{"formula": "methylated a-SiO₂ (SiOCH model) with 2.8 Si-CH₃ and 1.4 OH per nm²", "case": "reaction OH* + CF3COOH → O2CCF3* + H2O, 1.45 nm² cell", "xc": "rev-vdW-DF2//r2SCAN+rVV10", "remark": "r2SCAN+rVV10 missed its lab check on barriers; one patch of a glass that a learned potential made; the slab may have a lower form", "activation barrier (from the adsorbed state) [eV]": 1.04, "transition-state energy (relative to the separated reactants) [eV]": 0.28}
{"formula": "glassy InGaZnO₄", "case": "O atom (bonded to 1 In, 2 Ga and 1 Zn; 2.85 Å from the defect) at an O vacancy (charge 0; the missing O was bonded to 2 Ga and 1 Zn; nearest metals Ga at 1.4 Å, Ga at 1.5 Å, Zn at 2.8 Å, In at 2.9 Å and In at 3.4 Å)", "xc": "LAK on r2SCAN geometries", "remark": "such values missed their lab check; a learned potential made the glass; includes a lasting rearrangement of the glass; the sign means little, as η is near 1", "quadrupole coupling C_Q of ¹⁷O [MHz]": 2.79}